Calculated properties

Crystal & System & Method & Remark & Ir–O bond length [Å] & Minimum Ir–Ir bond length [Å] & Length of the longest iridium–iridium bond [Å] & Iridium–chlorine bond distance to the adsorbate [Å] \\
\hline
Ir(111), with a quarter layer of O in fcc hollows (2×2) & surface Ir atom (bonded to O and 9 Ir, and to Cl of the adsorbate; 1.1 Å below the adsorbate-free surface's top heavy atom) beside intact adsorbed MoOCl4, coverage 0.98 per nm² & r2SCAN+rVV10 & at best metastable, as a reacted form is lower & 2.05 & 2.60 & 2.90 & 2.41 \\